First-principles data

LDA run on ruthenium impurity at the Σ5 (310)[001] symmetric tilt boundary in fcc copper, substituting for Cu, 1.24 solute atoms per nm² (remark: the functionals differ on the solute's moment) finished: magnetic moment of the Ru solute = 0.00 μB